First-principles data

According to Meep, on r2SCAN, Co2GaLa (Pmma) has an image contrast of the mask's dense lines of 93.4 % and a reticle-induced offset in best focus between two pitches of 11.7 nm.
At the Meep, on r2SCAN+rVV10 level, Ga2Ir3S2 (R-3m) shows an image contrast of the mask's dense lines of 95.0 % and a reticle-induced offset in best focus between two pitches of 6.8 nm.
At the Meep, on r2SCAN+rVV10 with the gap of HSE06 level, Se8Ta5 (R3m) shows an image contrast of the mask's dense lines of 96.6 % and a reticle-induced offset in best focus between two pitches of 5.4 nm.
At the Meep, on r2SCAN level, HfPt15In2Sn2 (P4/mmm) shows an image contrast of the mask's dense lines of 96.1 % and a reticle-induced offset in best focus between two pitches of 6.3 nm.
At the Meep, on r2SCAN level, B2IrW2 (Pnnm) shows an image contrast of the mask's dense lines of 94.4 % and a reticle-induced offset in best focus between two pitches of 5.6 nm.
At the Meep, on r2SCAN+rVV10 level, Al3B4W4 (Immm) shows an image contrast of the mask's dense lines of 95.2 % and a reticle-induced offset in best focus between two pitches of 4.8 nm.
According to Meep, on r2SCAN, As2MoTa (P-6m2) has an image contrast of the mask's dense lines of 94.3 % and a reticle-induced offset in best focus between two pitches of 5.7 nm.
At the Meep, on r2SCAN level, NiAs-type IrSn (P6_3/mmc) shows an image contrast of the mask's dense lines of 93.1 % and a reticle-induced offset in best focus between two pitches of 8.4 nm.